Computed values

Q: What does harmonic transition-state theory on r²SCAN+rVV10//rev-vdW-DF2 give for the reaction TiCpCl* → TiCl* + (Cp)* on N/Ti-terminated TiN(100) (remark: the same calculation in rev-vdW-DF2 missed its lab check on barriers)?
A: The log10 of the forward rate constant in s⁻¹ at 200 °C is -9.4, the log10 of the forward rate constant in s⁻¹ at 300 °C is -5.3, the log10 of the forward rate constant in s⁻¹ at 400 °C is -2.4 and the log10(k_rev/s⁻¹) at 300 °C, per site at unit coverages is 9.5.

Task: estimate the harmonic transition-state theory on r²SCAN+rVV10//rev-vdW-DF2 result for the elementary step CH3NH* + * → CH3N* + H* on Rh(111) (remark: the same calculation in rev-vdW-DF2 missed its lab check on barriers; the slab's lower magnetic state isn't used).
Answer: log10 of the forward rate constant in s⁻¹ at 200 °C 5.8, log10 of the forward rate constant in s⁻¹ at 300 °C 7.2, log10 of the forward rate constant in s⁻¹ at 400 °C 8.1 and log10(k_rev/s⁻¹) at 300 °C, per site at unit coverages 1.2

Q: What does harmonic transition-state theory on rev-vdW-DF2 give for the reaction B2* → 2 B* on Si-terminated tetragonal MoSi2(112) (remark: this method missed its lab check on barriers; the surface itself rearranges; the barrier may be far too high, as the path may not begin at the reactant's lowest pose; only an estimate, as no saddle converged)?
A: The log10 of the forward rate constant in s⁻¹ at 200 °C is 3.1, the log10 of the forward rate constant in s⁻¹ at 300 °C is 4.9 and the log10 of the forward rate constant in s⁻¹ at 400 °C is 6.1.

Q: What does harmonic transition-state theory on optB88-vdW//rev-vdW-DF2 give for the reaction Ir(MeCp)(cod)* + O* → Ir(cod)* + cyclo[C(CH3)(O)CHCHCHCH]* on Ir(211) precovered with 7.7 O per nm² (1.82 nm² cell, cod: 1,5-cyclooctadiene) (remark: the same calculation in rev-vdW-DF2 missed its lab check on clean surfaces' barriers; an adsorbed state may be short-lived; the path may rise further; the barrier may be too low, as DFT didn't follow the whole path; only an estimate, as no saddle converged; may be too fast, as any rise to the separated fragments isn't counted)?
A: The 200 °C forward rate constant per site at unit coverages, log10(k/s⁻¹) is -14.6, the 300 °C forward rate constant per site at unit coverages, log10(k/s⁻¹) is -10.2 and the 400 °C forward rate constant per site at unit coverages, log10(k/s⁻¹) is -7.2.